DFT results

crystal & case & method & remark & result \\
\hline
amorphous GaZnO_x (Ga/Zn = 1/2) & O atom (neighbours Zn at 1.93 Å (which has 4 O), Zn at 2.02 Å (4 O), Zn at 2.04 Å (4 O), Ga at 2.11 Å (5 O)), defect-free, quenched sample 7, rearranged to a lower form, 1 eV broadening, energy scale calibrated to ZnO's measured peak & r²SCAN with a full core hole & such values missed their lab check; a learned potential made the glass & O K-edge absorption onset at a cross section of 0.25 Mb 531.62 eV; center of gravity of the O K-edge absorption from 528 to 548 eV 538.70 eV; energy of the 1st of 4 peaks in the oxygen K-edge X-ray absorption spectrum 533.3 eV; O K-edge NEXAFS peak energy (2nd peak out of 4) 536.8 eV; position of the 3rd of 4 oxygen K-edge X-ray absorption peaks 539.6 eV; O K-edge XANES peak energy (peak 4 of 4) 542.1 eV \\
pristine (0001) facet of α-phase Al$_{2}$O$_{3}$ & surface Al atom (bonded to 5 O; 0.7 Å below the adsorbate-free surface's top heavy atom) beside reacted SiCl2 (split into Si (on O) and 2 × Cl (on Al)), coverage 0.73 per nm² & r²SCAN ΔSCF on r²SCAN+rVV10 geometries & its lab check passed, but had no case like this; its calibration, in a metal, may not carry over; other products may be lower & Al 2p3/2 core-level binding energy (CLBE, from the surface's pre-adsorption vacuum level, aligned to one measured peak) 78.76 eV \\
OH-terminated α-cristobalite SiO$_{2}$(101) with 4.9 single Si-OH groups per nm² & band of the bend of OH bonded to Si (the higher in wavenumber of 2 such; one mode per cell) at the reacting site after the step O-Hf(C5H5)(OH)2* + H2O → O-Hf(OH)3* + CpH (earlier: HfCp(NMe2)3 binds at O-H and loses NMe2 as HNMe2, then H2O replaces the grafted group's NMe2 with OH, releasing HNMe2 (twice)), 1.6 nm² cell & DFT-PBEsol & not checked against measurements; the product may have lower forms; rough, from few k-points & IR intensity per cell summed over both in-plane directions 110 km/mol \\
fluorinated monoclinic HfO2(-111), with 18.3 F per nm² & surface Hf atom (bonded to 4 F and 4 O; 2.2 Å below the adsorbate-free surface's top heavy atom) beside intact adsorbed CF3COOH, coverage 0.76 per nm² & r²SCAN ΔSCF on r²SCAN+rVV10 geometries & its lab check passed, but had no case like this; the surface is metastable, as it has a lower form; a bond of the surface opens; less sure for a transition metal in a compound & ΔBE(Hf 4f7/2) vs. the substrate peak 0.97 eV; initial-state contribution to the Hf 4f7/2 core-level shift relative to the substrate peak 0.62 eV; Hf 4f7/2 core-level shift from the substrate line (final-state part only) 0.35 eV \\